Calculated properties

ωB97M-V/SMD//B3LYP-D4 with no outer waters and a literature proton hydration energy gives the aqueous equilibrium [Ag(C2H7NO)(H2O)]⁺ ⇌ [Ag(C2H7NO)(OH)] + H⁺ (ligand, in any protonation state: ethanolamine) (remark: this method missed its lab check; the method's mean absolute error on like measurements is 4.1 log units) an acid dissociation exponent at 25 °C of 10.3 and a standard molar Gibbs energy of reaction at 25 °C of 58.9 kJ mol⁻¹.
r2SCAN-D4/SMD//B3LYP-D4 with no outer waters and a literature proton hydration energy gives the conversion of [Hg(C2O4)(H2O)3] to [Hg(C2O4)(OH)(H2O)]⁻ in water by H⁺ dissociation coupled with H2O elimination (ligand, in any protonation state: oxalate) (remark: the same calculation in ωB97M-V/SMD missed its lab check; the method's mean absolute error on like measurements is 4.0 log units) an acid dissociation exponent at 25 °C of 0.2.